Calculations on HCl attack on a Ga(OH)2(H2O)-NHGa(OH)2(H2O) cluster representing GaN with Ga–N bond rupture in aqueous medium (via initial addition of the incoming ligand to the metal, 1 M etchant as a preformed complex, 3 added explicit waters) with ωB97M-V/SMD//B3LYP-D4 (remark: this method missed its lab check; the metal has fewer neighbors than in many solids, so may react far more easily than its film; the metal may hold too few waters; ωB97M-V's barriers on metals are below measured ones; forms with a further bridge, which can be much lower, were left out) yield an in vacuo electronic energy contribution to the free energy of activation at 25 °C of 67.9 kJ/mol, a contribution of implicit solvation to the free energy of activation at 25 °C of -8.2 kJ/mol, a zero-point component ΔE_ZPE of the Gibbs activation energy at 25 °C of -7.0 kJ/mol, a thermal enthalpy component of the free energy barrier at 25 °C of -1.3 kJ/mol and an entropic contribution (−TΔS‡) to the Gibbs free energy of activation at 25 °C of 2.8 kJ/mol. With ωB97M-V/SMD//B3LYP-D4, we obtain for the wet-etch step in which aqueous HF2⁻ breaks the Ge-H bond of SiGe (modeled as the cluster Ge(SiH3)(OH)2-H) (associative pathway, 3 additional explicit waters, etchant concentration 1 mol/L) (remark: this method missed its lab check; ωB97M-V's barriers for Ge and SiGe are far above those from measured etch rates) an in vacuo electronic energy contribution to the free energy of activation at 25 °C of -22.4 kJ/mol, a contribution of implicit solvation to the free energy of activation at 25 °C of 70.3 kJ/mol, a zero-point component ΔE_ZPE of the Gibbs activation energy at 25 °C of 5.2 kJ/mol, a thermal enthalpy component of the free energy barrier at 25 °C of -1.0 kJ/mol and an entropic contribution (−TΔS‡) to the Gibbs free energy of activation at 25 °C of 55.6 kJ/mol. Calculations on the oxidation of the Ge–Sn bond in the GeSn cluster model GeH2(OH)-SnH3 by H2O2 in aqueous solution (3 additional explicit water molecules, 1 M etchant, single-step oxidation) with ωB97M-V/SMD//B3LYP-D4 (remark: this method missed its lab check; B3LYP-D4 and ωB97M-V disagree, so the saddle may be misplaced; probably too high, as this functional overestimates saddles with a long O-O bond) yield an in vacuo electronic energy contribution to the free energy of activation at 25 °C of 31.6 kJ/mol, a contribution of implicit solvation to the free energy of activation at 25 °C of 67.9 kJ/mol, a zero-point component ΔE_ZPE of the Gibbs activation energy at 25 °C of 0.4 kJ/mol, a thermal enthalpy component of the free energy barrier at 25 °C of -1.0 kJ/mol and an entropic contribution (−TΔS‡) to the Gibbs free energy of activation at 25 °C of 54.2 kJ/mol. With ωB97M-V/SMD//B3LYP-D4, we obtain for the wet-chemical oxidation by aqueous HO2⁻ of the Si-Si bond of Si(OH)F-Si on a Si(100)-like edge of a 10-atom Si cage cluster passivated with H (multistep oxidation in 1 M etchant with 3 extra explicit solvent waters) (remark: this method missed its lab check; rough, as its top isn't a saddle) an in vacuo electronic energy contribution to the free energy of activation at 25 °C of 39.4 kJ/mol, a contribution of implicit solvation to the free energy of activation at 25 °C of -0.7 kJ/mol, a zero-point component ΔE_ZPE of the Gibbs activation energy at 25 °C of -6.4 kJ/mol, a thermal enthalpy component of the free energy barrier at 25 °C of -2.3 kJ/mol and an entropic contribution (−TΔS‡) to the Gibbs free energy of activation at 25 °C of 7.0 kJ/mol. With ωB97M-V/SMD//B3LYP-D4, we obtain for the aqueous cleavage of the Si-O bond of SiF3-OSi(CH3)3 (a cluster model of a silylated oxide or low-k film) by HF with H3O⁺ (associative mechanism, 3 additional explicit waters, preformed etchant complex at 1 mol/L) (remark: this method missed its lab check) an in vacuo electronic energy contribution to the free energy of activation at 25 °C of 24.6 kJ/mol, a contribution of implicit solvation to the free energy of activation at 25 °C of -47.5 kJ/mol, a zero-point component ΔE_ZPE of the Gibbs activation energy at 25 °C of 17.2 kJ/mol, a thermal enthalpy component of the free energy barrier at 25 °C of -1.2 kJ/mol and an entropic contribution (−TΔS‡) to the Gibbs free energy of activation at 25 °C of 60.7 kJ/mol. With ωB97M-V/SMD//B3LYP-D4, we obtain for the aqueous oxidation of the Si-Si bond of SiH(SiH3)2-SiH3 (a cluster model of silicon) by Cl2 (3 further explicit waters, etchant at 1 mol/L, one-step oxidation) (remark: this method missed its lab check) an in vacuo electronic energy contribution to the free energy of activation at 25 °C of 45.4 kJ/mol, a contribution of implicit solvation to the free energy of activation at 25 °C of -0.2 kJ/mol, a zero-point component ΔE_ZPE of the Gibbs activation energy at 25 °C of 4.0 kJ/mol, a thermal enthalpy component of the free energy barrier at 25 °C of 2.6 kJ/mol and an entropic contribution (−TΔS‡) to the Gibbs free energy of activation at 25 °C of 47.4 kJ/mol. Calculations on the aqueous cleavage of the Si-Si bond of SiH(OH)-SiH2 in the ring SiH(OH)(SiH2)3 (a cluster model of amorphous silicon) by HF2⁻ (associative pathway, 3 additional explicit waters, etchant concentration 1 mol/L) with ωB97M-V/SMD//B3LYP-D4 (remark: this method missed its lab check) yield an in vacuo electronic energy contribution to the free energy of activation at 25 °C of -91.1 kJ/mol, a contribution of implicit solvation to the free energy of activation at 25 °C of 67.4 kJ/mol, a zero-point component ΔE_ZPE of the Gibbs activation energy at 25 °C of 11.4 kJ/mol, a thermal enthalpy component of the free energy barrier at 25 °C of -1.7 kJ/mol and an entropic contribution (−TΔS‡) to the Gibbs free energy of activation at 25 °C of 57.2 kJ/mol. Calculations on the cleavage of the Ge–H bond in the SiGe cluster model Ge(SiH3)3–H by HF in aqueous solution (extra explicit H2O: 3, etchant: 1 mol/L, pathway: direct, no adduct) with ωB97M-V/SMD//B3LYP-D4 (remark: this method missed its lab check; ωB97M-V's barriers for Ge and SiGe are far above those from measured etch rates) yield an in vacuo electronic energy contribution to the free energy of activation at 25 °C of 188.7 kJ/mol, a contribution of implicit solvation to the free energy of activation at 25 °C of -76.0 kJ/mol, a zero-point component ΔE_ZPE of the Gibbs activation energy at 25 °C of -8.3 kJ/mol, a thermal enthalpy component of the free energy barrier at 25 °C of 4.8 kJ/mol and an entropic contribution (−TΔS‡) to the Gibbs free energy of activation at 25 °C of 40.0 kJ/mol. Calculations on HF attack on a Si(NH2)3-NHBH2 cluster representing SiBN with Si–N bond rupture in aqueous medium (associative pathway, 3 additional explicit waters, etchant concentration 1 mol/L) with ωB97M-V/SMD//B3LYP-D4 (remark: this method missed its lab check; probably overstates the barrier, as another protonated group would leave first; ωB97M-V's Si-N barriers are far below those from measured etch rates) yield an in vacuo electronic energy contribution to the free energy of activation at 25 °C of 52.5 kJ/mol, a contribution of implicit solvation to the free energy of activation at 25 °C of 46.1 kJ/mol, a zero-point component ΔE_ZPE of the Gibbs activation energy at 25 °C of -9.0 kJ/mol, a thermal enthalpy component of the free energy barrier at 25 °C of -3.3 kJ/mol and an entropic contribution (−TΔS‡) to the Gibbs free energy of activation at 25 °C of 8.0 kJ/mol. With ωB97M-V/SMD//B3LYP-D4, we obtain for the aqueous cleavage of the Si-N bond of SiF3-NHSiH3 (a cluster model of silicon nitride) by H2PO4⁻ (3 further explicit waters, etchant at 1 mol/L, associative path) (remark: this method missed its lab check; ωB97M-V's Si-N barriers are far below those from measured etch rates) an in vacuo electronic energy contribution to the free energy of activation at 25 °C of 77.4 kJ/mol, a contribution of implicit solvation to the free energy of activation at 25 °C of -33.4 kJ/mol, a zero-point component ΔE_ZPE of the Gibbs activation energy at 25 °C of -7.1 kJ/mol, a thermal enthalpy component of the free energy barrier at 25 °C of -2.6 kJ/mol and an entropic contribution (−TΔS‡) to the Gibbs free energy of activation at 25 °C of 5.0 kJ/mol. With ωB97M-V/SMD//B3LYP-D4, we obtain for the aqueous cleavage of the Si-Si bond of Si(OSiH3)(SiH3)2-SiH3 (a cluster model of silicon under its native oxide) by HF (3 further explicit waters, etchant at 1 mol/L, associative path) (remark: this method missed its lab check) an in vacuo electronic energy contribution to the free energy of activation at 25 °C of 98.5 kJ/mol, a contribution of implicit solvation to the free energy of activation at 25 °C of -53.0 kJ/mol, a zero-point component ΔE_ZPE of the Gibbs activation energy at 25 °C of -3.0 kJ/mol, a thermal enthalpy component of the free energy barrier at 25 °C of -1.0 kJ/mol and an entropic contribution (−TΔS‡) to the Gibbs free energy of activation at 25 °C of 55.6 kJ/mol. With ωB97M-V/SMD//B3LYP-D4, we obtain for the aqueous cleavage of the Si-Si bond of SiH(OSiH3)2-SiH3 (a cluster model of silicon's native oxide) by HF (associative pathway, 3 additional explicit waters, etchant concentration 1 mol/L) (remark: this method missed its lab check) an in vacuo electronic energy contribution to the free energy of activation at 25 °C of 96.7 kJ/mol, a contribution of implicit solvation to the free energy of activation at 25 °C of -71.3 kJ/mol, a zero-point component ΔE_ZPE of the Gibbs activation energy at 25 °C of 6.2 kJ/mol, a thermal enthalpy component of the free energy barrier at 25 °C of -2.0 kJ/mol and an entropic contribution (−TΔS‡) to the Gibbs free energy of activation at 25 °C of 59.5 kJ/mol. With ωB97M-V/SMD//B3LYP-D4, we obtain for Ge-Si bond breaking by HF2⁻(aq) in SiGe modeled as a Ge(SiH3)(OH)2-SiH3 cluster (no further explicit waters, etchant at 1 mol/L, associative path) (remark: this method missed its lab check; with so few waters the separated reactants lie too high, so the etchant seems too reactive; ωB97M-V's barriers for Ge and SiGe are far above those from measured etch rates) an in vacuo electronic energy contribution to the free energy of activation at 25 °C of -40.6 kJ/mol, a contribution of implicit solvation to the free energy of activation at 25 °C of 119.4 kJ/mol, a zero-point component ΔE_ZPE of the Gibbs activation energy at 25 °C of 1.2 kJ/mol, a thermal enthalpy component of the free energy barrier at 25 °C of 1.6 kJ/mol and an entropic contribution (−TΔS‡) to the Gibbs free energy of activation at 25 °C of 34.3 kJ/mol. With ωB97M-V/SMD//B3LYP-D4, we obtain for cleavage of the Si–C bond in Si(CH3)3-CH3, a molecular model of low-k organosilicate glass, by the F⁻ ion in water (extra explicit H2O: 3, etchant: 1 mol/L, pathway: direct, no adduct) (remark: this method missed its lab check; B3LYP-D4 and ωB97M-V disagree, so the saddle may be misplaced) an in vacuo electronic energy contribution to the free energy of activation at 25 °C of 78.4 kJ/mol, a contribution of implicit solvation to the free energy of activation at 25 °C of 57.4 kJ/mol, a zero-point component ΔE_ZPE of the Gibbs activation energy at 25 °C of 0.1 kJ/mol, a thermal enthalpy component of the free energy barrier at 25 °C of -2.6 kJ/mol and an entropic contribution (−TΔS‡) to the Gibbs free energy of activation at 25 °C of 60.3 kJ/mol. With ωB97M-V/SMD//B3LYP-D4, we obtain for the aqueous-phase reaction of F⁻ with Si(SiH3)2(OH)-SiH3 (Si cluster model) that breaks the Si-Si bond (associative pathway, 3 additional explicit waters, etchant concentration 1 mol/L) (remark: this method missed its lab check) an in vacuo electronic energy contribution to the free energy of activation at 25 °C of -70.5 kJ/mol, a contribution of implicit solvation to the free energy of activation at 25 °C of 79.6 kJ/mol, a zero-point component ΔE_ZPE of the Gibbs activation energy at 25 °C of 4.6 kJ/mol, a thermal enthalpy component of the free energy barrier at 25 °C of -1.2 kJ/mol and an entropic contribution (−TΔS‡) to the Gibbs free energy of activation at 25 °C of 55.5 kJ/mol. With ωB97M-V/SMD//B3LYP-D4, we obtain for Ta-N bond breaking at the oxidized surface of tantalum nitride (modeled by the cluster TaO(OH)2-NHTaO(OH)2) by an aqueous F⁻ etchant (with 3 extra explicit water molecules and 1 M etchant, route where the new group first attaches to the metal) (remark: this method missed its lab check; the metal has fewer neighbors than in many solids, so may react far more easily than its film; the metal may hold too few waters; ωB97M-V's barriers on metals are below measured ones; forms with a further bridge, which can be much lower, were left out) an in vacuo electronic energy contribution to the free energy of activation at 25 °C of 60.8 kJ/mol, a contribution of implicit solvation to the free energy of activation at 25 °C of -10.9 kJ/mol, a zero-point component ΔE_ZPE of the Gibbs activation energy at 25 °C of -1.6 kJ/mol, a thermal enthalpy component of the free energy barrier at 25 °C of -2.0 kJ/mol and an entropic contribution (−TΔS‡) to the Gibbs free energy of activation at 25 °C of 3.4 kJ/mol. With ωB97M-V/SMD//B3LYP-D4, we obtain for NH2O⁻-mediated Si–O bond scission in aqueous Si(CH3)3-OSi(OH)3 (a molecular model of a silylated oxide or low-dielectric-constant film) (associative pathway, 3 additional explicit waters, etchant concentration 1 mol/L) (remark: this method missed its lab check) an in vacuo electronic energy contribution to the free energy of activation at 25 °C of 113.4 kJ/mol, a contribution of implicit solvation to the free energy of activation at 25 °C of -10.4 kJ/mol, a zero-point component ΔE_ZPE of the Gibbs activation energy at 25 °C of -9.8 kJ/mol, a thermal enthalpy component of the free energy barrier at 25 °C of 2.1 kJ/mol and an entropic contribution (−TΔS‡) to the Gibbs free energy of activation at 25 °C of -4.5 kJ/mol. Calculations on the aqueous-phase hydrolysis of the Ge-Si linkage by water in the GeH2(OH)-SiH3 cluster representing SiGe (pure water, 3 explicit water molecules added, direct reaction, no adduct formed) with ωB97M-V/SMD//B3LYP-D4 (remark: this method missed its lab check; ωB97M-V's barriers for Ge and SiGe are far above those from measured etch rates) yield an in vacuo electronic energy contribution to the free energy of activation at 25 °C of 215.3 kJ/mol, a contribution of implicit solvation to the free energy of activation at 25 °C of -84.7 kJ/mol, a zero-point component ΔE_ZPE of the Gibbs activation energy at 25 °C of -1.1 kJ/mol, a thermal enthalpy component of the free energy barrier at 25 °C of -0.3 kJ/mol and an entropic contribution (−TΔS‡) to the Gibbs free energy of activation at 25 °C of 39.2 kJ/mol. Calculations on the aqueous cleavage of the Si-O bond of Si(OH)2-O in the ring Si(OH)2O(SiH2O)3 (a cluster model of SiO2) by HF with H3O⁺ (associative mechanism, 3 additional explicit waters, preformed etchant complex at 1 mol/L) with ωB97M-V/SMD//B3LYP-D4 (remark: this method missed its lab check) yield an in vacuo electronic energy contribution to the free energy of activation at 25 °C of -27.9 kJ/mol, a contribution of implicit solvation to the free energy of activation at 25 °C of 10.5 kJ/mol, a zero-point component ΔE_ZPE of the Gibbs activation energy at 25 °C of 16.3 kJ/mol, a thermal enthalpy component of the free energy barrier at 25 °C of -2.3 kJ/mol and an entropic contribution (−TΔS‡) to the Gibbs free energy of activation at 25 °C of 62.6 kJ/mol. Calculations on Si-O bond breaking (Al silicate cluster: Si(OH)3-OAl(OH)2(H2O), etching species: OH⁻, solvent: water) (associative pathway, 3 additional explicit waters, etchant concentration 1 mol/L) with ωB97M-V/SMD//B3LYP-D4 (remark: this method missed its lab check; the metal has fewer neighbors than in many solids, so may react far more easily than its film; the metal may hold too few waters; forms with a further bridge, which can be much lower, were left out) yield an in vacuo electronic energy contribution to the free energy of activation at 25 °C of 116.7 kJ/mol, a contribution of implicit solvation to the free energy of activation at 25 °C of -4.2 kJ/mol, a zero-point component ΔE_ZPE of the Gibbs activation energy at 25 °C of -5.3 kJ/mol, a thermal enthalpy component of the free energy barrier at 25 °C of -4.6 kJ/mol and an entropic contribution (−TΔS‡) to the Gibbs free energy of activation at 25 °C of 10.4 kJ/mol. Calculations on the aqueous cleavage of the Si-O bond of SiH3-OH by F⁻ (3 further explicit waters, etchant at 1 mol/L, associative path) with ωB97M-V/SMD//B3LYP-D4 (remark: this method missed its lab check; rough, as its top isn't a saddle) yield an in vacuo electronic energy contribution to the free energy of activation at 25 °C of 0.1 kJ/mol, a contribution of implicit solvation to the free energy of activation at 25 °C of 35.6 kJ/mol, a zero-point component ΔE_ZPE of the Gibbs activation energy at 25 °C of 1.5 kJ/mol, a thermal enthalpy component of the free energy barrier at 25 °C of -0.3 kJ/mol and an entropic contribution (−TΔS‡) to the Gibbs free energy of activation at 25 °C of 45.9 kJ/mol. Calculations on the aqueous cleavage of the P-O bond of PO(OH)2-OPO(OH)2 (a cluster model of phosphosilicate glass) by F⁻ (3 further explicit waters, etchant at 1 mol/L, associative path) with ωB97M-V/SMD//B3LYP-D4 (remark: this method missed its lab check) yield an in vacuo electronic energy contribution to the free energy of activation at 25 °C of 110.5 kJ/mol, a contribution of implicit solvation to the free energy of activation at 25 °C of -30.9 kJ/mol, a zero-point component ΔE_ZPE of the Gibbs activation energy at 25 °C of -1.3 kJ/mol, a thermal enthalpy component of the free energy barrier at 25 °C of 1.8 kJ/mol and an entropic contribution (−TΔS‡) to the Gibbs free energy of activation at 25 °C of -3.0 kJ/mol. With ωB97M-V/SMD//B3LYP-D4, we obtain for the aqueous cleavage of the In-As bond of InCl2(H2O)-AsH2 (a cluster model of InAs) by H3PO4 (3 further explicit waters, etchant at 1 mol/L, a path on which the metal first binds the new group) (remark: this method missed its lab check; the metal has fewer neighbors than in many solids, so may react far more easily than its film; the metal may hold too few waters; ωB97M-V's barriers on metals are below measured ones) an in vacuo electronic energy contribution to the free energy of activation at 25 °C of -82.5 kJ/mol, a contribution of implicit solvation to the free energy of activation at 25 °C of 82.6 kJ/mol, a zero-point component ΔE_ZPE of the Gibbs activation energy at 25 °C of -0.8 kJ/mol, a thermal enthalpy component of the free energy barrier at 25 °C of -3.7 kJ/mol and an entropic contribution (−TΔS‡) to the Gibbs free energy of activation at 25 °C of 66.5 kJ/mol. Calculations on the aqueous cleavage of the Si-Cl bond of Si(OSiH3)(OH)2-Cl (a cluster model of SiO2 with leftover Cl) by acid hydrolysis with H3O⁺ (associative pathway, 3 additional explicit waters, etchant concentration 1 mol/L) with ωB97M-V/SMD//B3LYP-D4 (remark: this method missed its lab check; probably too high, as the hydronium must stay beside the bond) yield an in vacuo electronic energy contribution to the free energy of activation at 25 °C of 83.3 kJ/mol, a contribution of implicit solvation to the free energy of activation at 25 °C of -93.3 kJ/mol, a zero-point component ΔE_ZPE of the Gibbs activation energy at 25 °C of 9.7 kJ/mol, a thermal enthalpy component of the free energy barrier at 25 °C of -7.0 kJ/mol and an entropic contribution (−TΔS‡) to the Gibbs free energy of activation at 25 °C of 68.5 kJ/mol.